We ran HSE06+D3 on C7H6P2 (No. 4) and found that its theoretical band gap is 3.09 eV.
When PNbO4 (C2/c) is calculated with LAK, the median energy of the optical transitions is 6.831 eV.
When Ge4SSe6Te (No. 156) is calculated with r2SCAN+SOC, the theoretical band gap is 0.00 eV.
When ZnNbVO6 (No. 8) (-2% uniaxial strain parallel to [100]) is calculated with DFT-PBEsol (remark: doubtful), the electron effective mass is 2.41 m_e.